Calculated properties

PBEsol at r2SCAN's lattice predicts that a complex of fluorine at an interstitial site and antimony incorporated on the silicon sublattice in zinc-blende SiGe (an ordered alloy, charge 0, Cs symmetry, local vibrational mode: the 3rd highest of 5 found about its light atoms, in a phonon gap) (remark: its lab check passed, but had no case like this; the defect has a further local mode, which wasn't calculated) has a harmonic mode frequency ω (64-site supercell, Brillouin zone sampled at one point) of 269 1/cm.